{"compound": "SiH2(NMe2)2 adsorbed on bare cubic TaN(100), distorted", "system": "intact molecule, surface coverage 0.65 nm^-2", "method": "r2SCAN+rVV10", "remark": "the thin slab distorts; the surface is metastable, as it has a lower form", "distortion energy of the surface on adsorption [eV]": 0.51, "adsorbate preparation energy [eV]": 2.25, "interaction energy between the distorted adsorbate and distorted surface [eV]": -5.86, "nonlocal dispersion contribution to the adsorption energy [eV]": -0.85}
{"compound": "Ta(NMe2)5 adsorbed on β-Si3N4(0001) with 6.0 NH2 and 6.0 NH per nm²", "system": "coverage 0.67 per nm², intact", "method": "r2SCAN+rVV10", "distortion energy of the surface on adsorption [eV]": 0.01, "adsorbate preparation energy [eV]": 0.02, "interaction energy between the distorted adsorbate and distorted surface [eV]": -0.75, "nonlocal dispersion contribution to the adsorption energy [eV]": -0.55}
{"compound": "SiH2I2 adsorbed on fluorinated monoclinic ZrO2(-111), with 18.0 F per nm²", "system": "coverage 0.75 per nm², intact", "method": "r2SCAN+rVV10", "remark": "the surface is metastable, as it has a lower form", "distortion energy of the surface on adsorption [eV]": 0.03, "adsorbate preparation energy [eV]": 0.01, "interaction energy between the distorted adsorbate and distorted surface [eV]": -0.57, "nonlocal dispersion contribution to the adsorption energy [eV]": -0.37, "ZPE change on adsorption [eV]": 0.01, "highest normal-mode wavenumber of the adsorbate in the harmonic approximation [cm⁻¹]": 2278}
{"compound": "CO adsorbed on a free monolayer of MoS2, with one top S in 16 missing", "system": "coverage 0.72 per nm², intact", "method": "r2SCAN+rVV10", "remark": "not fully relaxed", "distortion energy of the surface on adsorption [eV]": 0.13, "adsorbate preparation energy [eV]": 0.18, "interaction energy between the distorted adsorbate and distorted surface [eV]": -1.49, "nonlocal dispersion contribution to the adsorption energy [eV]": -0.22, "ZPE change on adsorption [eV]": 0.05, "highest normal-mode wavenumber of the adsorbate in the harmonic approximation [cm⁻¹]": 1719}
{"compound": "PH3 adsorbed on Si(111) with monolayer CH3 termination of the top Si atoms", "system": "intact molecule, surface coverage 0.87 nm^-2", "method": "r2SCAN+rVV10", "distortion energy of the surface on adsorption [eV]": 0.00, "adsorbate preparation energy [eV]": 0.00, "interaction energy between the distorted adsorbate and distorted surface [eV]": -0.14, "nonlocal dispersion contribution to the adsorption energy [eV]": -0.09, "ZPE change on adsorption [eV]": 0.02, "highest normal-mode wavenumber of the adsorbate in the harmonic approximation [cm⁻¹]": 2402}
{"compound": "Hf(NEt2)4 adsorbed on bare W(110)", "system": "intact molecule, surface coverage 0.67 nm^-2", "method": "r2SCAN+rVV10", "distortion energy of the surface on adsorption [eV]": 0.54, "adsorbate preparation energy [eV]": 2.59, "interaction energy between the distorted adsorbate and distorted surface [eV]": -6.27, "nonlocal dispersion contribution to the adsorption energy [eV]": -1.94}
{"compound": "NH2 on fluorinated α-Al2O3(0001) with 15.3 bridging F/nm²", "system": "intact molecule, surface coverage 0.73 nm^-2", "method": "r2SCAN+rVV10", "distortion energy of the surface on adsorption [eV]": 0.02, "adsorbate preparation energy [eV]": 0.00, "interaction energy between the distorted adsorbate and distorted surface [eV]": -0.16, "nonlocal dispersion contribution to the adsorption energy [eV]": -0.07, "ZPE change on adsorption [eV]": 0.03, "highest normal-mode wavenumber of the adsorbate in the harmonic approximation [cm⁻¹]": 3453}
{"compound": "C2H4 on clean monoclinic HfO2(-111)", "system": "intact molecule, surface coverage 0.76 nm^-2", "method": "r2SCAN+rVV10", "distortion energy of the surface on adsorption [eV]": 0.08, "adsorbate preparation energy [eV]": 0.01, "interaction energy between the distorted adsorbate and distorted surface [eV]": -0.75, "nonlocal dispersion contribution to the adsorption energy [eV]": -0.22, "ZPE change on adsorption [eV]": 0.06, "highest normal-mode wavenumber of the adsorbate in the harmonic approximation [cm⁻¹]": 3223}
{"compound": "BMe3 adsorbed on bare Co(0001)", "system": "coverage 1.19 per nm², intact", "method": "r2SCAN+rVV10", "distortion energy of the surface on adsorption [eV]": 0.21, "adsorbate preparation energy [eV]": 0.97, "interaction energy between the distorted adsorbate and distorted surface [eV]": -1.94, "nonlocal dispersion contribution to the adsorption energy [eV]": -0.53}
{"compound": "atomic O adsorbed on fluorinated β-Ga2O3(010), with 2.9 terminal F and 8.7 bridging F per nm²", "system": "coverage 0.73 per nm²", "method": "r2SCAN+rVV10", "remark": "the surface is metastable, as it has a lower form; a bond of the surface opens", "distortion energy of the surface on adsorption [eV]": 2.47, "interaction energy between the distorted adsorbate and distorted surface [eV]": -4.00, "nonlocal dispersion contribution to the adsorption energy [eV]": -0.08, "ZPE change on adsorption [eV]": 0.09, "highest normal-mode wavenumber of the adsorbate in the harmonic approximation [cm⁻¹]": 922}
{"compound": "Hf(NEtMe)4 adsorbed on a free monolayer of WSe2", "system": "coverage 0.66 per nm², intact", "method": "r2SCAN+rVV10", "distortion energy of the surface on adsorption [eV]": 0.00, "adsorbate preparation energy [eV]": 0.11, "interaction energy between the distorted adsorbate and distorted surface [eV]": -0.95, "nonlocal dispersion contribution to the adsorption energy [eV]": -0.74}
{"compound": "Si(nPr)Cl3 adsorbed on amorphous SiO2 with 4.1 Si-CH3 per nm²", "system": "intact molecule, surface coverage 0.69 nm^-2", "method": "r2SCAN+rVV10", "remark": "one small patch, and a learned potential made the glass", "distortion energy of the surface on adsorption [eV]": 0.03, "adsorbate preparation energy [eV]": 0.03, "interaction energy between the distorted adsorbate and distorted surface [eV]": -0.63, "nonlocal dispersion contribution to the adsorption energy [eV]": -0.51}
{"compound": "AlMe2Cl adsorbed on bare α-MoO3(010)", "system": "intact molecule, surface coverage 0.77 nm^-2", "method": "r2SCAN+rVV10", "remark": "the gap nearly closes, so it's sensitive to the cell and method; at best metastable, as a reacted form is lower in r2SCAN+rVV10", "distortion energy of the surface on adsorption [eV]": 0.14, "adsorbate preparation energy [eV]": 0.20, "interaction energy between the distorted adsorbate and distorted surface [eV]": -1.25, "nonlocal dispersion contribution to the adsorption energy [eV]": -0.31}
{"compound": "CO adsorbed on bare Ti(0001)", "system": "coverage 0.84 per nm², intact", "method": "r2SCAN+rVV10", "remark": "the slab's magnetism is unchecked; the slab's magnetism is probably much exaggerated", "distortion energy of the surface on adsorption [eV]": 0.30, "adsorbate preparation energy [eV]": 2.17, "interaction energy between the distorted adsorbate and distorted surface [eV]": -6.00, "nonlocal dispersion contribution to the adsorption energy [eV]": -0.18, "ZPE change on adsorption [eV]": 0.06, "highest normal-mode wavenumber of the adsorbate in the harmonic approximation [cm⁻¹]": 1064}
{"compound": "Hf(NMe2)4 adsorbed on bare amorphous InGaZnO4", "system": "intact molecule, surface coverage 0.86 nm^-2", "method": "r2SCAN+rVV10", "remark": "partly dissociated, with a bond stretched by over 18%; one small patch, and a learned potential made the glass", "distortion energy of the surface on adsorption [eV]": 1.84, "adsorbate preparation energy [eV]": 3.68, "interaction energy between the distorted adsorbate and distorted surface [eV]": -9.88, "nonlocal dispersion contribution to the adsorption energy [eV]": -1.11}
{"compound": "F(ads) on bare GaN(10-10), atomic adsorption", "system": "adsorbate surface density 1.01 × 10¹⁸ m⁻²", "method": "r2SCAN+rVV10", "distortion energy of the surface on adsorption [eV]": 0.76, "interaction energy between the distorted adsorbate and distorted surface [eV]": -4.72, "nonlocal dispersion contribution to the adsorption energy [eV]": -0.05, "ZPE change on adsorption [eV]": 0.05, "highest normal-mode wavenumber of the adsorbate in the harmonic approximation [cm⁻¹]": 656}